Simulation summary

At the r2SCAN meta-GGA level, InSn (P4/mmm) shows an absorption of a small sphere in water (400 to 700 nm) of 4.1 μm²/μm³ and an absorption of a small sphere in water (700 to 1350 nm) of 1.4 μm²/μm³.
At the r2SCAN meta-GGA level, CsC2AsH6Se2 (C2/c) shows an electron mass (at 2° from [10−1]) of 0.35 m_e, an electron mass (along b) of 0.99 m_e and an electron mass (at 3° from [101]) of 1.3 m_e.
At the r2SCAN meta-GGA level, Eu3UO6 (R-3) shows a states at Fermi level with spin-orbit coupling of 1.25 per eV per atom.
According to r2SCAN+rVV10, C14H17NO2 (P21) has a nearest neighbours (H–O) of 0.98 Å, a nearest neighbours (C–H) of 1.08 Å, a nearest neighbours (C–O) of 1.24 Å, a nearest neighbours (C–N) of 1.35 Å and a nearest neighbours (C–C) of 1.39 Å.
According to r2SCAN meta-GGA, Ti6CoAl2 (P-62m) has a magnetisation of 0.005 T and a spin polarisation at Fermi level of 0.0 %.
According to r2SCAN meta-GGA, Ta4WMo5 (P4/mmm) has a volume of 16 Å³ per atom.
At the r2SCAN meta-GGA level, Zr4CSb2As (P-3m1) shows a band centre from the Fermi level (filled shells, Sb 5p) of -2.84 eV, an electrons per atom (filled shells, As 4s) of 1.5, a band centre from the Fermi level (filled shells, As 4s) of -11.98 eV, an electrons per atom (filled shells, As 4p) of 3.7 and a band centre from the Fermi level (filled shells, As 4p) of -4.05 eV.
According to r2SCAN meta-GGA, NdCuW2O8 (P-1) has a bulk modulus of 91 GPa.
According to r2SCAN meta-GGA, YHf2Sn (Cmcm) has a nearest neighbours (Hf–Hf) of 3.04 Å, a nearest neighbours (Hf–Sn) of 3.14 Å and a nearest neighbours (Y–Sn) of 3.16 Å.
At the r2SCAN meta-GGA level, Mg2SbSe (R-3m) shows a nearest neighbours (Mg–Se) of 2.72 Å and a nearest neighbours (Mg–Sb) of 2.98 Å.
According to HSE06 hybrid DFT, Cs3Mn2Cl7 (I4/mmm) has a sizes of the largest moments within atomic spheres (Mn) of 4.47 μB.
At the r2SCAN meta-GGA level, HfCrAl4 (Pmma) shows a shear modulus of 55.5 GPa, a Young's modulus of 141 GPa, a Poisson ratio of 0.27, a density of 5.65 g/cm³, a hydrostatic bulk modulus of 103 GPa and a universal anisotropy index of 0.28.
According to r2SCAN+rVV10, Y3Bi2Se (Immm) has a volume of 29 Å³ per atom.
At the r2SCAN meta-GGA level, NaBi2ScO6 (R3) shows a mean electron effective mass of 0.54 electron masses.
At the r2SCAN meta-GGA level, AgScSe2 (P-3m1) shows a gap slope with pressure of -49.1 meV/GPa, a computed gap slope with log volume of 3.37 eV, a computed least direct gap slope with log volume of 3.20 eV and a hydrostatic bulk modulus of 68.6 GPa.
At the r2SCAN meta-GGA level, YTa2Al4 (I4/mmm) (remark: metallic, and in good metals electrons carry most of the heat) shows a bulk over shear modulus of 1.44, a longitudinal sound speed of 5.87 km/s, a transverse sound speed of 3.53 km/s, a mean sound speed of 3.90 km/s, a Debye temperature of 441 K and a minimum lattice thermal conductivity of 1.0 W/(m K).